DFT results

Calculations on an O atom (bonded to 3 In and 1 Zn; 3.81 Å from the defect) at an O vacancy (charge +2; the missing O was bonded to 1 In, 1 Ga and 1 Zn; nearest metals In at 2.3 Å, Zn at 2.4 Å, Ga at 2.8 Å, In at 3.1 Å and Ga at 3.4 Å) in InGaZnO4 (amorphous, low density, 5.24 g/cm³) with DFT (r2SCAN) (remark: not checked against measurements; a learned potential made the glass; without the cell's charged background, about 0.2 eV higher per unit of positive charge; with the core hole its sign may differ) yield an initial-state chemical shift of the O 1s binding energy from its mean in the defect-free film of 0.24 eV and an initial-state ΔBE(O 1s) vs. the same atom without the defect of 0.25 eV.